First-principles data

[r2SCAN+rVV10] Sr4OI6 (space group P63mc): Bader volume averaged over Sr sites = 19.8 Å³, Bader volume averaged over O sites = 18.1 Å³, Bader volume averaged over I sites = 47.3 Å³
[r2SCAN meta-GGA] Mn24Al5 (space group I-43m, no. 217): dNN(Mn–Mn) = 2.31 Å, Mn–Al nearest-neighbor distance = 2.68 Å
[HSE06 hybrid DFT] Ge2As2Te5 (space group P-3m1, no. 164): calculated minimum direct band gap = 0.59 eV, calculated SOC-corrected band gap = 0.35 eV, calculated direct band gap with SOC = 0.40 eV
[r2SCAN+rVV10] Ba5In4Bi5 (space group P4nc): density of states at the Fermi level with spin-orbit coupling = 0.46 per eV per atom
[r2SCAN meta-GGA] Sc4Ag3In (space group R-3m): average Sc Bader charge = 1.51 e, average Ag Bader charge = -1.55 e, average In Bader charge = -1.39 e
[r2SCAN meta-GGA] Sc4GeC2Sb (space group P-6m2, no. 187): formation energy from the elements = -0.81 eV/atom
[r2SCAN meta-GGA] Ag2BeGeO4 (space group I-4, no. 82): Pugh ratio (K/G) = 4.00, speed of longitudinal sound waves = 5.21 km s⁻¹, transverse speed of sound = 2.26 km s⁻¹, mean sound speed = 2.55 km s⁻¹, θD = 334 K, κph,min = 1.0 W/m·K
[r2SCAN meta-GGA] CaLaPH2 (space group Cmcm, no. 63): Ca–H nearest-neighbor distance = 2.29 Å, La–H nearest-neighbor distance = 2.48 Å, Ca–P nearest-neighbor distance = 2.86 Å
[r2SCAN meta-GGA] Ca4Rh3 (space group C2/c): number of 4d electrons per rhodium atom in filled states = 8.8, occupied Rh 4d band center relative to the Fermi level = -1.97 eV
[r2SCAN+U] MgV4O10·4H2O (space group P-1): electron effective mass me* (3° off the b-axis) = 4.2 m_e, electron mass in a direction 12° away from the perpendicular to the b–c plane = 11 m_e, electron effective mass me* at 11° from the (001) normal = 44 m_e
[r2SCAN meta-GGA] HfCu3Zn (space group P21/m, no. 11): density of states at the Fermi level with spin-orbit coupling = 0.42 per eV per atom, atomisation energy per atom including spin-orbit effects = 3.98 eV/atom
[r2SCAN+rVV10] CsPuSe2 (space group R-3m): Pu–Se nearest-neighbor distance = 2.95 Å, Cs–Se nearest-neighbor distance = 3.60 Å
[r2SCAN meta-GGA] K2Sn(SO4)2 (space group R-3m, no. 166): formation energy from the elements = -1.78 eV/atom
[r2SCAN+U] LiCoBO3 (space group P-1, no. 2): average Li Bader charge = 0.89 e, average Co Bader charge = 1.39 e, average B Bader charge = 2.41 e, average O Bader charge = -1.57 e
[r2SCAN meta-GGA] LaMgIr (space group P-62m): Bader volume averaged over La sites = 22.4 Å³, Bader volume averaged over Mg sites = 7.3 Å³, Bader volume averaged over Ir sites = 37.6 Å³
[r2SCAN meta-GGA] La3Mg (space group I4/mmm, no. 139): volume = 33.5 Å³/atom